First-principles data

FeCo3Ni3 [R3, no. 146] by r²SCAN -> calculated bandgap energy 0.00 eV
Mn2Co3Al (0001) surface [P-3m1, no. 164] by r²SCAN -> γ_surf 2.73 J/m2
MnCoAs (112) surface [Pnma, no. 62] by r²SCAN -> γ_surf 1.19 J/m2
trigonal GeSb4Te7 (10-13) surface by r2SCAN+rVV10 -> γ_surf 0.38 J/m2
YTa3N6 [Ia-3] by r²SCAN -> density 9.55 g/cm³, energy relative to competing phases 44 meV atom⁻¹, cohesive energy Ec 7.06 eV atom⁻¹
Zn3SeS2 [Cc, no. 9] by r²SCAN -> V/N 20.6 A^3/atom
Ca2GaN [Cmcm, no. 63] by r²SCAN -> density 3.35 g/cm³, energy relative to competing phases 56 meV atom⁻¹, cohesive energy Ec 3.72 eV atom⁻¹, Fermi-level density of states 0.31 per eV per atom
GdHg3 (30-31) surface [P63/mmc, no. 194] by r²SCAN -> work function φ 3.82 eV
BaMn2O4 [Pbcm, no. 57] by r2SCAN+U -> V/N 13.3 A^3/atom
Cd2ZnSe3 [Imm2] by HSE06+D3 -> net magnetization 0.00 μB per atom
NaV2O5 [Pmmn] by r2SCAN+U -> net magnetization 0.00 μB per atom
Zr2MoO6 [P-1] by HSE06 -> enthalpy of formation -2.94 eV atom⁻¹
Ba3Ga2Al3 [P63/mmc, no. 194] by r²SCAN -> V/N 28.2 A^3/atom
Pu3Al [Pm-3m, no. 221] by r²SCAN -> enthalpy of formation -0.32 eV atom⁻¹
KMgPO4·6H2O [Pmn21, no. 31] by r²SCAN -> density 1.91 g/cm³, energy relative to competing phases -6 meV atom⁻¹, cohesive energy Ec 4.02 eV atom⁻¹
hexagonal Li2O2 [P63/mmc] by G₀W₀@r2SCAN -> calculated minimum direct gap minus fundamental gap from G0W0, excluding exciton binding 0.00 eV
NbRh [P4/mmm] by the RPA on the bulk modulus (on r2SCAN's orbitals) -> random phase approximation (RPA) bulk modulus B 234 GPa
Tl2SnF6 [P-3m1, no. 164] by r2SCAN+rVV10 -> density 7.27 g/cm³, energy relative to competing phases -67 meV atom⁻¹, cohesive energy Ec 3.99 eV atom⁻¹
Li3Rh2Sn3 [R3m, no. 160] by derived from ABINIT (r2SCAN) and from the RPA on the volume (on r2SCAN's orbitals) -> RPA contraction 2.0 %
Ti2SnO6 [P21/c, no. 14] by HSE06 -> calculated bandgap energy 3.34 eV
InAlTe3 [Cm, no. 8] by r2SCAN+rVV10 -> B0 27 GPa
V3Si2O8 [Cmce, no. 64] by the RPA on the spins' coupling (on r2SCAN+U's orbitals) -> energy of antiparallel relative to parallel spins in the random phase approximation -110 meV per magnetic atom
Fe4O5 [Cmcm, no. 63] by PBE0 -> enthalpy of formation -1.61 eV atom⁻¹
ScInS3 [I41/amd] by r2SCANh -> calculated bandgap energy 2.47 eV
ordered CdTe0.8Se0.2 [I-4, no. 82] by r2SCAN+rVV10 -> G-modulus 14 GPa, Young's modulus (Y) 37 GPa
VO(SeO3) [P21/c, no. 14] by r2SCAN+DMFT on the frontier bands at 600 K, paramagnetic -> paramagnetic bandgap Eg from DMFT in the frontier-band subspace 3.53 eV, persistent on-site moment m_loc with the frontier bands treated in DMFT 1 μB
LiCuO [I4/mmm, no. 139] by r2SCANh -> net magnetization 0.00 μB per atom
Ti2Ni2Be15 [R-3m, no. 166] by r²SCAN -> B0 141 GPa
tetragonal SrWO4 by derived from the RPA on the volume (on r2SCAN's orbitals) -> density (RPA) 6.36 g/cm³; vs measured: density = 6.372 g/cm³ (tetragonal, X-ray)
MnFeB2 [Amm2, no. 38], j: 0.9, double counting: fixed, bands: pbesol, kelvin: 600 by PBEsol+DMFT at 600 K with J = 0.9 eV and a fixed double counting -> smaller of the magnetic-ion shares of the valence and conduction band edge states in DMFT, taken as 0 when no gap exists or a wide band sets it 0.00 %
Y3Co8Sn4 [P63mc] by r²SCAN -> density 7.86 g/cm³, energy relative to competing phases 83 meV atom⁻¹, cohesive energy Ec 4.49 eV atom⁻¹, Fermi-level density of states 0.56 per eV per atom
ilmenite-type CuVO3 [R-3] by r2SCAN+rVV10 -> V/N 9.8 A^3/atom